CuSnO2 [#99], nanosheet, 1 layer thick
functional: DFT (LDA)
remark: doubtful
work function Φ: 5.41 eV

(1 0 0) TiCuAl4 surface [#129], 6.1 Å thick film
functional: DFT-PBE
work function Φ: 4.28 eV